Computed values

We ran vdW-DF3-opt1 on neutral v(Cd) in CdSiAs₂ [P4̄m2, tetragonal] (32-atom simulation cell, with respect to the elemental phases) (remark: doubtful: it includes the strain energy of another functional's geometry) and found that its ΔEf is 0.41 eV.
We ran PET-OMat-S+D3(BJ) (machine-learned potential) on neutral Sn(S) (site 2 of 3) in SnZr₂S₆ [P3̄m1, trigonal] (36-atom simulation cell, with respect to the elemental phases) and found that its ΔEf is 1.65 eV.
When neutral v(Si) (next to 1 Ge and 3 Si) in Sn₅Ge₃Si₆ [P1, triclinic] (28-atom simulation cell, with respect to the elemental phases) is calculated with DFT (PBEsol), the ΔEf is 1.70 eV.
When neutral Ag(Te) (next to 5 Ag and 1 Bi) in BiAg₃Te₄ [C2/m, monoclinic] (24-atom simulation cell, with respect to the elemental phases) is calculated with hybrid DFT (HSE06) (remark: doubtful: it includes the strain energy of another functional's geometry), the ΔEf is 0.88 eV.